First-principles data

With MACE-MPA-0 (machine-learned potential), we obtain for tetragonal Ag₃In₂PdZr₂ (P-4m2, No. 115) a V/N of 19.3 Å3/atom.